Task: estimate the DFT-r2SCAN result for amorphous Si68Al25Y7 oxide (remark: a learned potential made the glass).
Answer: calculated bandgap with tail states 4.66 eV

Q: What does DFT-HSE06 give for melt-quenched amorphous Si0.6Al0.24Ti0.1La0.06O1.85 (remark: a learned potential made the glass)?
A: The calculated bandgap with tail states is 4.57 eV.

Q: What does DFT-HSE06 give for melt-quenched amorphous Si0.71Sc0.29O1.86 (remark: a learned potential made the glass)?
A: The calculated bandgap with tail states is 5.82 eV.

Q: What does DFT-HSE06 give for melt-quenched amorphous Sr0.53Si0.35Sc0.12O1.41 (remark: a learned potential made the glass)?
A: The calculated bandgap with tail states is 5.03 eV.